{"compound": "bare NiAl(110)", "system": "surface Al atom (bonded to 6 Ni and 2 Al, and to F and C of the adsorbate; 0.5 Å above the adsorbate-free surface's top heavy atom) beside reacted CF (split into C (on Al and Ni) and F (on Al)), coverage 1.08 per nm²", "method": "r²SCAN+rVV10", "remark": "other products may be lower", "d_min(Al–Ni) [Å]": 2.54, "max. Al-Ni bond distance [Å]": 2.94, "smallest bond length d(Al–Al) [Å]": 2.98, "longest Al-Al bond distance [Å]": 3.01, "bond length between surface Al and adsorbate F [Å]": 1.67, "bond length between surface Al and adsorbate C [Å]": 2.03}